Calculated properties

CH₂Br₂ (C2/c, monoclinic) by HSE06+D3 (remark: doubtful) → hole mass (harmonic mean over directions) 2.764 m_e
V5Te4 (I4/m), at 6 GPa by GGA-PBEsol → magnetic moment 0.00 μB per atom
Fe₂Ni₃Pd₄ (C2/m, monoclinic) by PET-OMat-S (machine-learned potential) → formation energy -0.05 eV per atom
CsO₈ScSe₂ (P3̄m1, trigonal), lattice fixed to that of ScTlSe₂O₈ by mTASK → calculated smallest direct gap 5.613 eV
Al₃Cd₂CrO₈ (R3̄m, rhombohedral), shear strain of +3.38% between the [112̄0] and [0001] directions by PBEsol0 → calculated band gap 4.64 eV
NbMnCoPt (Pmmm) by r²SCAN (remark: doubtful) → volume 14.0 Å³ per atom
Ge₄Nb₂Sb₄TaV (I4mm, tetragonal) by PET-OMat-S (machine-learned potential) → volume 19.1 Å³ per atom
Al₇CoMoW₂ (Cm, monoclinic) by AM05 (remark: doubtful: it includes the strain energy of another functional's geometry) → formation energy -0.15 eV per atom